Formula; Space group; System; Theory; Remark; Result
Ge2 Hf1 Si2 Ti1; C2; at the lattice parameters of TiTaGe2Si2; rSCAN; -; DOS near E_F (about ±0.2 eV) 0.312 states/eV per atom
Ga2 Ge2 Te5; P-3m1; +1.6% (0001) biaxial strain, out-of-plane dimension fixed; LDA; doubtful; DOS near E_F (about ±0.2 eV) 0.382 states/eV per atom
1T-TiSe2; P-3m1; -1.6% biaxial strain in the (0001) plane; LDA; -; "DOS near E_F (about ±0.2 eV) 0.337 states/eV per atom; avg. Fermi velocity v_F 4.547 10⁵ m/s; strain energy per atom 4.810 meV/atom; avg. in-plane stress (+ = tension) -2.421 GPa"
Zr3Mo3GaSn; R3; at 6 GPa; RPBE; -; DOS near E_F (about ±0.2 eV) 1.075 states/eV per atom
B1 silicon carbide; -; -; r2SCAN; -; "DOS near E_F (about ±0.2 eV) 0.098 states/eV per atom; total-energy difference E − E_P63mc 834.2 meV/atom"
Lu (lutetium); P6_3/mmc; -; RPBE+D3; -; "DOS near E_F (about ±0.2 eV) 1.734 states/eV per atom; avg. Fermi velocity v_F 2.921 10⁵ m/s"
A15 niobium-tin; -; -; WC; -; DOS near E_F (about ±0.2 eV) 1.423 states/eV per atom
Ge1 Pd1 Pt1 Si1; Pm; +2.4% [100] uniaxial strain; LDA; -; DOS near E_F (about ±0.2 eV) 0.282 states/eV per atom
Ge2SbGaTe5; P3m1; -; revTPSS; -; DOS near E_F (about ±0.2 eV) 0.253 states/eV per atom
1T-hafnium ditelluride; -; -; optB88-vdW; -; "DOS near E_F (about ±0.2 eV) 0.236 states/eV per atom; avg. Fermi velocity v_F 3.768 10⁵ m/s; G_Hill 21.39 GPa; VRH-averaged elastic modulus E 52.74 GPa; second-order elastic constant C11 86.31 GPa; second-order elastic constant C12 21.05 GPa"
ordered PtGe0.5Si0.5; P2_1/m; ε_biax = +1.5% in the (010) plane; RPBE; -; DOS near E_F (about ±0.2 eV) 0.274 states/eV per atom
Mo1 Nb1 S4; P-6m2; +1% [11-20] uniaxial strain; GFN1-xTB (tight binding); -; "DOS near E_F (about ±0.2 eV) 0.749 states/eV per atom; strain energy per atom 0.682 meV/atom; uniaxial stress σ (positive in tension) 1.141 GPa"